Calculated properties

Compound & Symmetry & Method & Result \\
\hline
Y2ScAl3 & P4/mmm & DFT-r2SCAN & NN Sc–Al separation 2.93 Å; NN Y–Al separation 3.11 Å \\
SnZnMgF6 & P312 & DFT-r2SCAN & NN Mg–F separation 1.99 Å; NN Zn–F separation 2.03 Å; NN Sn–F separation 2.42 Å \\
SnZn4Au3Ba2 & P-4m2 & DFT-r2SCAN & NN Au–Zn separation 2.65 Å; NN Zn–Sn separation 2.75 Å; NN Ba–Zn separation 3.52 Å \\
Pt2NaK3O6 & C2/m & DFT-r2SCAN & NN Pt–O separation 2.07 Å; NN Na–O separation 2.26 Å; NN K–O separation 2.56 Å \\
Al3NiMg3Ge2 & P-62m & DFT-r2SCAN & NN Ni–Al separation 2.50 Å; NN Al–Ge separation 2.62 Å; NN Mg–Ni separation 2.64 Å \\
TiCo5Ga4 & P4/mmm & DFT-r2SCAN & NN Co–Ga separation 2.49 Å; NN Ti–Co separation 2.51 Å \\
ZnLiAsO4 & R3 & DFT-r2SCAN & NN As–O separation 1.69 Å; NN Li–O separation 1.92 Å; NN Zn–O separation 1.93 Å \\
GaVNi2 & P4/mmm & DFT-r2SCAN & NN Ni–Ga separation 2.49 Å; NN Ni–V separation 2.56 Å \\
Sc2NbPd9 & P4/mmm & DFT-r2SCAN & NN Nb–Pd separation 2.75 Å; smallest palladium–palladium separation d_min 2.75 Å; NN Sc–Pd separation 2.77 Å \\
IrGdSi & Pnma & DFT-r2SCAN & NN Ir–Si separation 2.45 Å; NN Gd–Ir separation 2.97 Å \\
Tl5ICl4 & C2/m & r²SCAN+rVV10 & NN Tl–Cl separation 3.07 Å; NN Tl–I separation 3.43 Å \\
ZnNiFeO9P2 & Pnma & r²SCAN+U & NN P–O separation 1.50 Å; NN Fe–O separation 1.88 Å; NN Ni–O separation 1.95 Å; NN Zn–O separation 2.00 Å \\
PuCd2NaO6 & R3 & DFT-r2SCAN & NN Pu–O separation 2.00 Å; NN Cd–O separation 2.22 Å; NN Na–O separation 2.28 Å \\
GaAu2Mg8 & C2/m & DFT-r2SCAN & NN Mg–Au separation 2.72 Å; NN Mg–Ga separation 2.77 Å \\
C2H6N4S & C2/c & r²SCAN+rVV10 & NN H–N separation 1.01 Å; NN C–N separation 1.33 Å; NN C–S separation 1.74 Å \\
FeCuTlSe2 & I-4m2 & DFT-r2SCAN & NN Cu–Se separation 2.48 Å; NN Fe–Se separation 2.48 Å; NN Tl–Se separation 3.47 Å \\